Calculated properties

compound; space group; case; method; result
ordered SnS1.5Te0.5; #5; at 1 gigapascals; PBE+D3; theoretical smallest direct gap 1.290 eV
Ti4HfCN4; R3m; -1.5% biaxial strain in the (0001) plane; PET-OMAD-S (machine-learned potential); "energy relative to the unstrained cell 6.303 meV/atom; mean in-plane stress, positive in tension -7.032 GPa"